Simulation summary

2H-NiBaO3 [No. 194], selenium substitutional on nickel (Se_{Ni}), 1/6 substitution
functional: WC
remark: doubtful: it includes the strain energy of another functional's geometry
energy of substitution: 2.8 eV